First-principles data

HSE06 hybrid DFT gives In_Pb in galena (lead monosulfide) a shortest In–S separation, defect charge +1 of 2.65 Å, a magnitude of the In displacement from its lattice site for defect charge +1 of 0.00 Å, a shortest In–S separation, defect charge -1 of 3.07 Å and a magnitude of the In displacement from its lattice site for defect charge -1 of 0.01 Å.